First-principles data

## intermetallic Ba7Sr (space group #225)
GGA-PBEsol results
highest zone-centre vibration of the computed cell: 88.59 cm⁻¹
energy of mixing from Sr and Ba in the Fm-3m structure: 3.202 meV/atom
Poisson's ratio (Hill average): 0.287